Calculated properties

Calculations on Ga at the Hf position (Ga_{Hf}) in monoclinic ordered Hf₀.₅Zr₀.₅O₂ [Pc, no. 7] (polar orthorhombic phase, Hf and Zr in alternate (001) planes, charge +1, spin 1, about C1 symmetry, nucleus: Hf with 7 O at 2.02 to 2.23 Å, 3.76 Å from the atom with the most spin) with PBEsol on HSE06 geometries (remark: a lower, rearranged state exists) yield a ∫(ρ↑ − ρ↓) dV over the atom's Voronoi cell of -0.011 electrons.
With PBE0-D3(BJ)//ωB97X-D3(BJ), we obtain for the gas-phase dissociative electron attachment e⁻ + AlH3(NHMe2) → AlH3⁻ + HNMe2 (remark: not checked against measurements) an Eth (thermochemical, 0 K) of 0.88 eV.
With rev-vdW-DF2//r2SCAN+rVV10, we obtain for the reaction O-[C5H13O2Si]* + MoO2Cl2 → O-MoO2Cl* + [C5H13O2Si]Cl* at a full inhibitor layer of trimethoxy(propyl)silane (bound by Si(nPr)(OMe)3 + H* → SiC5H13O2* + CH4O; 2.3 per nm²), less one molecule per cell, on hydroxylated m-ZrO₂(-111) with 4.5 bridging OH/nm² (surface cell area 1.33 nm²) (remark: not checked against measurements) a saddle-point energy relative to the isolated reactants of -0.07 eV, an Ea from the adsorbed state of 2.01 eV and an energy of the adsorbed products relative to the separated reactants of -1.09 eV.
With RPBE//rev-vdW-DF2, we obtain for the reaction Mo(cyclo[C(CHCH3)CHCHCHCHCH])(PhEt)* → Mo(PhEt)* + cyclo[C(CHCH3)CHCHCHCHCH]* on Mo(110) (PhEt: ethylbenzene) (remark: the barrier may be far too high, as the path may not begin at the reactant's lowest pose) an activation barrier relative to the adsorbed reactant of 0.08 eV.
With RPBE//r2SCAN+rVV10, we obtain for the reaction O-InMe2* + H → O-InMe(CH2)* + H2 (hydrogen abstraction by a radical; following O-H* + InMe3 → O-InMe2* + CH4; the grafted In is bonded to one O and one OH of the surface) on α-cristobalite SiO2(101) with 4.9 single silanols per nm² (1.63 nm² cell) (remark: not checked against measurements; no other adsorption site was searched) an energy change on reactant adsorption (adsorbed minus separated) of 0.04 eV.
With RPBE//rev-vdW-DF2, we obtain for SiI₂* → SiI* + I* on the Si-terminated NiSi₂(111) surface (remark: no saddle, as the path falls straight to the products; a reactant or product has no intact minimum) a peak energy of the proposed reaction pathway with respect to the gaseous reactant of -1.35 eV.
With DFT-r2SCAN, we obtain for an O atom (bonded to 2 In and 2 Zn; 3.13 Å from the defect) at an O vacancy holding one H (charge +1; as H on metal; the missing O was bonded to 2 In and 2 Zn; nearest metals Zn at 1.9 Å, In at 2.0 Å, In at 2.4 Å, Zn at 2.5 Å and Zn at 3.8 Å) in non-crystalline InGaZnO₄ (remark: not checked against measurements; a learned potential made the glass; without the cell's charged background, about 0.2 eV higher per unit of positive charge; with the core hole its sign may differ) an O 1s binding energy shift without final-state effects, relative to the O average in the defect-free film of -0.19 eV and an initial-state oxygen 1s core-electron binding energy minus that of the same atom without the defect of 0.19 eV.
Calculations on Al(N(CH3)3) adsorbed on Cu(111) with RPBE//rev-vdW-DF2 (remark: the same calculation in rev-vdW-DF2 missed its lab check) yield a formation energy relative to Al(s), CH₄(g), NH₃(g) and H₂(g) of 3.02 eV.
Calculations on Li2Sb [P-62c] (r2SCAN structure) with PBEsol + Boltzmann transport with a constant mean free path (remark: the same calculation in r2SCAN missed its lab check; may not be converged; so anisotropic that a polycrystal's value can lie far from the mean) yield an apparent carrier concentration from the magnitude of the mean Hall coefficient at 295 K of 1.57 ×10²² cm⁻³.
With RPBE, we obtain for W at the Ni position (W_{Ni}) in orthorhombic NiSi [Pnma, no. 62] (remark: not checked against measurements) an E_f − E_f,min for W sites, Ni-rich limit bounded by zero native defect formation energy of 0.00 eV, an E_f − E_f,min for W sites, Si-rich limit bounded by zero native defect formation energy of 0.00 eV and a formation energy relative to the most stable W site, at the midpoint of the chemical potential range of 0.00 eV.
With rev-vdW-DF2, we obtain for an ordered monolayer of the thiol C10H5F17S (R-SH → RS* + ½ H2, R = 1H,1H,2H,2H-perfluorodecyl) on (111) face of bare silver (3.47 molecules/nm², 1 per cell) (remark: this kind of calculation missed its lab check; without the metal adatoms that real thiolates bind; such changes were mostly too negative) a work function shift relative to the uncoated surface of 1.02 eV.
Calculations on hexagonal Sn₄Au₃Li [P6₃mc, no. 186] (crystal structure from r2SCAN) with r2SCAN with spin–orbit coupling + Boltzmann transport with a constant mean free path (remark: the same calculation in r2SCAN missed its lab check; so anisotropic that a polycrystal's value can lie far from the mean) yield an ordinary Hall effect (OHE) coefficient in a weak a-axis magnetic field at 295 K (negative for electrons) of 0.323 ×10⁻¹⁰ m³/C, an ordinary part of the weak-field Hall coefficient at 295 K for H//c (RH < 0 if electron-like) of 5.50 ×10⁻¹⁰ m³/C and an ordinary RH at 295 K (low-field limit, directional average, negative if electron-like) of 2.05 ×10⁻¹⁰ m³/C.
With CCSD(T)//PBE0-D3(BJ), we obtain for the gas-phase reaction Si(CF3)(NMe2)3 → Si(CF3)(NMe2)2 + NMe2 (remark: not checked against measurements) a bond dissociation enthalpy (BDE) at 298 K of 416.7 kJ/mol.
With HSE06-D3(BJ)//r2SCAN+rVV10, we obtain for the reaction RuCpEt(CO)2 → Ru(C5H5)Et(CO)* + CO (RuCpEt(CO)2 = dicarbonyl(cyclopentadienyl)(ethyl)ruthenium) on amorphous Ta2O5 with 4.7 OH per nm² (1.27 nm² cell) (remark: r2SCAN+rVV10 missed its lab check on barriers; one patch of a glass that a learned potential made; the saddle may be that of another motion; the slab has a lower form) an Ea from the adsorbed state of 2.20 eV and a saddle-point energy relative to the isolated reactants of 0.86 eV.
With r2SCAN on r2SCAN+rVV10 geometries, we obtain for an F atom (bonded to Ru of the surface; one of 2 alike) of reacted XeF2 (split into Xe (on Ru) and 2 × F (on Ru)) on Ru(0001), with a quarter layer of O in hcp hollows (2×2) (coverage 0.99 per nm²) (remark: other products may be lower) a ground-state QTAIM charge of F of -0.60 e, a Q_Bader of F (final state, incl. core-hole charge) of 0.00 e and a Bader electrons gained by the adsorbate upon core-hole creation (overestimates the charge transfer) of 0.42.
With DFT-PBEsol, we obtain for randomly placed H atoms on N sites in Ta2N [P-3m1] (3.0 per 100 lattice sites, or 9% of the N sites) an electronic density of states at the Fermi energy, N(EF) of 0.41 states/(eV atom).
Calculations on the AlI₂ + CuCl → AlClI₂ + Cu reaction with all species adsorbed on Al-terminated θ-CuAl₂(001) with r2SCAN+rVV10//rev-vdW-DF2 (remark: this method puts whole depositions too far uphill; the surface itself rearranges) yield a ΔE_rxn (species adsorbed separately) of -0.06 eV.
Calculations on the reaction NbI5(g) + 13/4 SiH3N(CH3)2(g) → NbSi2(s) + 5/4 SiI4(g) + 13/4 CH3NCH2(g) + 13/2 H2(g) with CCSD(T) with measured sublimation enthalpies and rev-vdW-DF2's formation energy of the solid yield a ΔH_rxn(298 K) of 1.51 eV.
Calculations on a C atom (in C6H18N3Zr; bonded to 3 H and N; one of 6 alike) of the adsorbed product of the step O-H* + Zr(NMe2)4 → O-Zr(NMe2)3* + HNMe2 on hydroxylated α-Al₂O₃ (0001) facet with bridge-bonded OH at a surface concentration of 15.3/nm² (adsorbate coverage of 0.73 per nm²) with r2SCAN on r2SCAN+rVV10 geometries (remark: the product may have lower forms) yield a ground-state QTAIM charge of C of 0.37 e, a Q_Bader of C (final state, incl. core-hole charge) of -0.76 e, a Bader electrons gained by the adsorbate upon core-hole creation (overestimates the charge transfer) of 0.14 and a full span of initial-state C 1s XPS shifts within the set of like atoms (highest − lowest) of 0.35 eV.
Calculations on Si self-diffusion along the Σ9 (221)[1-10] symmetric tilt grain boundary in diamond-cubic Si (net charge 0 e) with DD-PBE0 (remark: not checked against measurements; not relaxed in its magnetic state) yield a Si vacancy formation energy of 3.40 eV.
With PBE0-D3(BJ)//ωB97X-D3(BJ), we obtain for the gas-phase dissociation SnH2(NMe2)2 → SnH2(NMe2) + NMe2 (remark: not checked against measurements) a bond dissociation energy at 0 K of 2.29 eV.
Calculations on tetragonal (P42/nmc) ZrO₂:Y with Y at a cation-site fraction of 6.25% and compensating V_O at an O-site fraction of 1.56% (+3% biaxial strain relative to the polar phase's (111) plane, lowest-energy orientation for this phase, one Zr₃₀Y₂O₆₃ SQS cell) with r2SCAN+rVV10 (remark: the tetragonal cell is distorted, and is tetragonal only on average) yield a ⟨Z*⟩ of Y of 4.00 e, a ⟨Z*⟩ of Zr of 5.32 e and a ⟨Z*⟩ of O of -2.66 e.
With PBEsol on r2SCAN+rVV10 geometries, we obtain for a freestanding (111)-oriented HfO₂ thin film 6 cation layers thick, cut from the ferroelectric orthorhombic Pca2_1 phase (bulk polarization along c, 1×2 supercell, OH⁻ on the positive termination and H⁺ on the negative one, each at a coverage of 2 per 90 Å² cell) (remark: not checked against measurements; sensitive to the arrangement of H) a vacuum level offset ΔE_vac (positive polar face minus negative polar face) of 0.33 eV.
With DFT-PBEsol, we obtain for the open ledge with line direction [11-2] on the (111)-oriented surface of CoSi₂ (fluorite structure, unreconstructed, Si-Co-Si trilayer-terminated terraces, single-layer step, vicinal (153) surface, terrace width 5.6 Å, most stable edge termination in PBEsol at mid-range chemical potentials, lowest-coordinated atom 5-fold Si, 1 excess Si per period relative to bulk and terraces, for the 7-fold coordinated Co atom (cutoff 2.76 Å)) an atomic shift from the bulk-truncated position perpendicular to the vicinal plane (positive toward the vacuum) of 0.06 Å, a mean bond strain with respect to the bulk crystal of 0.0 % and a mean energy of the filled d states (EF set to zero) of -2.21 eV.
With LAK, we obtain for hexagonal InMgY [P-62m, no. 189] (crystal structure from r2SCAN) a product of bulk resistivity and electron mean free path for current along a, with constant mean free path of 127 ×10⁻¹⁶ Ω m², a (ρ₀λ)_c, constant mean free path of 44.6 ×10⁻¹⁶ Ω m² and a product of bulk resistivity and electron mean free path ρ0λ (constant λ, conductivity averaged over directions) of 78.6 ×10⁻¹⁶ Ω m².
With DFT-r2SCAN, we obtain for an isolated Zn atom dissolved in a-SiOC (9% C, no H) (charge state +2, EF at midgap, averaged over the lowest-energy site of each cell) (remark: not checked against measurements; the glass is a bond-switching model) an E_sol vs. bulk Zn of 2.95 eV and a solution energy relative to an isolated Zn atom of 1.48 eV.
With HSE06 on r2SCAN geometries, we obtain for substitutional In on the Si site at the C core of the basal 30° Shockley partial dislocation in hexagonal SiC [P6₃mc, no. 186] (4H polytype, Burgers vector 1/3⟨1-100⟩, line along ⟨11-20⟩, glide plane (0001), core structure: glide set, with its core atoms paired along the line, one defect per 12.3 Å of line) (remark: the same calculation in r2SCAN missed its lab check in Si) a defect–dislocation binding energy for q = -1, positive for attraction of 0.92 eV and a defect–dislocation binding energy for q = 0, positive for attraction of 1.57 eV.
Calculations on cubic Sc₂O₃ [Ia-3, no. 206] with rev-vdW-DF2 yield a shortest O-O interatomic distance of 2.734 Å, a nearest O–Sc separation of 2.084 Å and a shortest Sc-Sc interatomic distance of 3.240 Å.
With HSE06 on r2SCAN geometries, we obtain for an O atom (bonded to 3 Zn; 3.05 Å from the defect) at an O vacancy (charge +2; the missing O was bonded to 4 Zn; nearest metals Zn at 2.2 Å, Zn at 2.3 Å, Zn at 2.5 Å, Zn at 2.6 Å and Zn at 2.7 Å) in a-InGaZnO (In:Ga:Zn = 1:3:6) (remark: such values missed their lab check; a learned potential made the glass; the sign means little, as η is near 1) a C_Q(¹⁷O) of 5.00 MHz.
Calculations on tetragonal (P42/nmc) HfO2 with Ca on 3.12% of the cation sites and compensating vacancies on 1.56% of the O sites (clamped to the polar phase's (111) plane at 0% biaxial strain, in its own lowest orientation, one quasi-random Hf31CaO63 cell) with DFT (LDA) (remark: the same calculation in r2SCAN+rVV10 missed its lab check; the tetragonal cell is distorted, and is tetragonal only on average) yield a total energy relative to the ferroelectric orthorhombic (Pca2_1) film of 39.8 meV per formula unit.
Calculations on an O atom (neighbours In at 2.10 Å (which has 5 O), In at 2.15 Å (6 O), In at 2.26 Å (6 O)) in non-crystalline In₂O₃ (defect-free quenched configuration #2, spectral broadening 1 eV, measured ZnO peak used as the energy calibration standard) with LAK with a full core hole on r2SCAN geometries (remark: such values missed their lab check; a learned potential made the glass) yield an O K-edge absorption onset at a cross section of 0.25 Mb of 530.72 eV, an O K-edge XAS centroid (528–548 eV) of 537.79 eV, an O K-edge XAS peak position (1st of 3 peaks) of 532.9 eV, an O K-edge photoabsorption peak location (no. 2 of 3) of 537.3 eV and a photon energy at the 3rd of 3 O K-edge absorption maxima of 543.7 eV.
With ωB97M-V//ωB97X-D3(BJ), we obtain for the gas-phase H-loss channel [V(O)H]⁺ → [VO]⁺ + H (remark: not checked against measurements) an energy of dissociation at 0 K of 1.56 eV.